ωB97X-D3(BJ) gives gaseous Sb4⁺ (doublet, cation of: tetraantimony) a shortest Sb-Sb bond length of 2.703 Å and a longest Sb-Sb bond length of 2.901 Å.